LiCd2GaSe4 (space group I-4), Zn substituting for Li, 1 in 4 | HSE | calculated widest gap near the Fermi level: 1.931 eV | calculated gap between filled and empty levels: 0.000 eV
Si2C (space group Cm) | HISS | density of states within about 0.4 eV of the Fermi level: 0.085 states/eV per atom
Ba2FeTaO6 (space group P4/mmm), N at the O position (N_O) (next to 2 Ta), 1 out of 24 | GGA-PBEsol (remark: not the ground state) | lattice constant a: 3.995 Å | lattice constant c: 8.139 Å | mean distance from the doped site to its 2 nearest neighbours: 1.952 Å | change in volume per atom: -0.788 %
VTaO4(010) (space group P2_1/c), film 7.0 angstroms in thickness | MACE-MPA-0 (machine-learned potential) | surface energy: 1.09 J/m2